Calculated properties

formula & space group & theory & E(VB) − E(VB−1) in the spin channel of the valence-band maximum [eV] \\
\hline
TlHgNpBr₆ (thallium mercury neptunium bromide) & P312 & r2SCAN+rVV10 & 0.03 \\